Calculated properties

At the r²SCAN+rVV10 level, a gain peak (mostly the O-H stretch of weakly hydrogen-bonded OH bonded to Si) in the infrared difference spectrum (after less before, reacting groups only, field normal to the surface, 20 cm-1 line width) of the step O-HfCl3* + N2H4 → O-HfCl2(NHNH2)* + HCl (earlier: HfCl4 binds at O-H and loses Cl as HCl) on SiO$_2$(101) (α-cristobalite, 4.9 single silanols/nm²) (1.6 nm² cell) (remark: such values missed their lab check in r2SCAN+rVV10; the product may have lower forms) shows a harmonic frequency of 3738 cm^-1.